Computed values

According to r2SCAN, a tetragonal Bi2Sc3Te(001) slab (I4/mmm) has a workfunction of 3.83 eV.
At the the bands' velocities (r²SCAN, with PBEsol's spin-orbit correction) level, tetragonal HfSSi (P4/nmm) shows an ω_p (r2SCAN + SOC correction, if any) of 2.47 eV.
According to r²SCAN+U with independent particles and r²SCAN+U's gap, where absorption reaches 1 per μm, orthorhombic Cu2O3Sr (Cmmm) (remark: by direct transitions alone, 0.44 eV above the indirect gap) has a photon energy at which the absorption coefficient reaches 1 μm⁻¹ of 1.97 eV.
According to isotropic Eliashberg theory in r²SCAN, orthorhombic RhScSi2 (Pnma) has a superconducting transition temperature from isotropic Eliashberg theory of 0.0 K.